DFT (PBEsol) predicts that Mg4Zr4PdAu3In4 (P-43m) has a mixing energy relative to MgZrPdIn and MgZrAuIn in the F-43m structure of -7.091 meV per atom.

DFT (r2SCAN) gives Mg4Zr4Pd3AuIn4 (P-43m) a mixing energy relative to MgZrPdIn and MgZrAuIn in the F-43m structure of -3.794 meV per atom.